DFT results

At the r2SCAN+rVV10 level, a surface Mo atom (bonded to 2 O and 10 Mo, and to Cl of the adsorbate; 1.1 Å below the adsorbate-free surface's top heavy atom; one of 2 alike) beside intact adsorbed WCl5 on O(2×1)/Mo(110) with threefold-hollow adsorption at θ_O = 0.5 (adsorption density 0.89 nm⁻²) (remark: partly dissociated, with a bond stretched by over 18%; at best metastable, as a reacted form is lower) shows a shortest bond length Mo-O of 2.04 Å, a longest bond length Mo-O of 2.06 Å, a shortest bond length Mo-Mo of 2.63 Å, a longest bond length Mo-Mo of 3.16 Å and a bond length Mo-Cl (to the adsorbate) of 2.82 Å.